Calculated properties

PBEsol gives Sr2AlTaS6 (C2/m, monoclinic) a ΔE_f of -1.4 eV atom⁻¹.